According to r2SCAN+rVV10, Se-Te-Ge glass (26 at.% Te and 24 at.% Ge, balance Se) (remark: a learned potential made the glass) has a density of 4.562 g/cm³, a Young's modulus of 16.0 GPa, a mean coordination of 2.50, a mean bond length of 2.467 Å and a formation energy of -0.107 eV/atom.
At the r2SCAN+rVV10 level, ZrLaON glass (27.7 at.% Zr, 9.2 at.% La, 50.4 at.% O and 12.6 at.% N) (remark: a learned potential made the glass) shows a density of 5.712 g/cm³, a Young's modulus of 121 GPa, a mean coordination of the cations of 6.34, a mean bond length of 2.246 Å and a formation energy of -3.25 eV/atom.
At the r2SCAN with HSE06's shift level, amorphous Si33H30N27O10 at 2.539 g/cm³ (remark: a learned potential made the glass; this method failed a lab check: refractive index) shows a refractive index at 633 nm of 1.938.
At the DFT-r2SCAN level, tantalum germanium oxide glass (Ge/(Ta+Ge) = 0.25) (remark: a learned potential made the glass) shows a static dielectric constant of 14.4.